Calculated properties

CrSbSe3 (space group Pnma) | r²SCAN+rVV10 | ρ_calc: 5.80 g/cc | decomposition energy (negative if stable): -24 meV/atom | cohesive energy E_c: 3.52 eV per atom